According to r²SCAN+U+rVV10, KPbMnBr5 (C2/c) has a mean Bader charge (K) of 0.87 e, a mean Bader charge (Pb) of 1.22 e, a mean Bader charge (Mn) of 1.32 e and a mean Bader charge (Br) of -0.68 e.

According to r²SCAN, Gd2CCl (R-3m) has a mean Bader charge (Gd) of 1.54 e, a mean Bader charge (C) of -2.20 e and a mean Bader charge (Cl) of -0.89 e.

At the r²SCAN level, MgPd2Al9 (I41/amd) shows a mean Bader charge (Mg) of 1.47 e, a mean Bader charge (Pd) of -3.41 e and a mean Bader charge (Al) of 0.59 e.

According to r²SCAN, CaAg2F4 (Cmmm) has a mean Bader charge (Ag) of 0.76 e, a mean Bader charge (Ca) of 1.66 e and a mean Bader charge (F) of -0.80 e.

At the r²SCAN+rVV10 level, C20H14ClN (P-1) shows a mean Bader charge (C) of 0.04 e, a mean Bader charge (H) of 0.06 e, a mean Bader charge (N) of -1.28 e and a mean Bader charge (Cl) of -0.28 e.

At the r²SCAN+rVV10 level, arsenic oxide trifluoride (AsOF3) (P1) shows a mean Bader charge (As) of 3.10 e, a mean Bader charge (O) of -1.12 e and a mean Bader charge (F) of -0.66 e.

According to r²SCAN, Lu3ScO6 (R-3) has a mean Bader charge (Lu) of 2.18 e, a mean Bader charge (Sc) of 2.09 e and a mean Bader charge (O) of -1.44 e.

According to r²SCAN, AuSi2As4 (I-42m) has a mean Bader charge (Au) of -0.21 e, a mean Bader charge (Si) of 1.22 e and a mean Bader charge (As) of -0.56 e.

According to r²SCAN, BaPtCm2O5 (P4/mbm) has a mean Bader charge (Ba) of 1.55 e, a mean Bader charge (Pt) of 0.70 e, a mean Bader charge (Cm) of 2.06 e and a mean Bader charge (O) of -1.27 e.

According to r²SCAN, Ba12Pd5O2 (C2/m) has a mean Bader charge (Ba) of 1.00 e, a mean Bader charge (Pd) of -1.80 e and a mean Bader charge (O) of -1.49 e.

At the r²SCAN level, YPd4Au7 (P-1) shows a mean Bader charge (Y) of 1.82 e, a mean Bader charge (Pd) of -0.08 e and a mean Bader charge (Au) of -0.21 e.

At the r²SCAN level, La3Al4Ge6 (P-3m1) shows a mean Bader charge (La) of 1.46 e, a mean Bader charge (Al) of 1.64 e and a mean Bader charge (Ge) of -1.83 e.

According to r²SCAN+U, TiV3Sb2(PO4)6 (P1) has a mean Bader charge (Ti) of 2.20 e, a mean Bader charge (V) of 2.07 e, a mean Bader charge (Sb) of 2.10 e, a mean Bader charge (P) of 3.89 e and a mean Bader charge (O) of -1.50 e.

At the r²SCAN+U level, Li4CoAlO6 (C2) shows a mean Bader charge (Li) of 0.90 e, a mean Bader charge (Co) of 1.77 e, a mean Bader charge (Al) of 2.58 e and a mean Bader charge (O) of -1.32 e.

According to r²SCAN, Sc3Mg2Zr3 (Immm) has a mean Bader charge (Sc) of 1.05 e, a mean Bader charge (Mg) of 0.38 e and a mean Bader charge (Zr) of -1.31 e.

At the r²SCAN+rVV10 level, Rb5PaSe5 (C2/m) shows a mean Bader charge (Rb) of 0.78 e, a mean Bader charge (Pa) of 2.21 e and a mean Bader charge (Se) of -1.22 e.